DFT results

According to r2SCAN, W8Mn (I4/mmm) has a N(E$_{F}$) with SOC of 0.51 per eV per atom and a cohesive energy including spin-orbit coupling of 7.03 eV per atom.
According to r2SCAN, Y$_{4}$Mg (I4/mmm, No. 139) has a volume magnetization μ$_{0M}$ of 0.090 T and an electron spin polarisation at ε$_{F}$ of 14 %.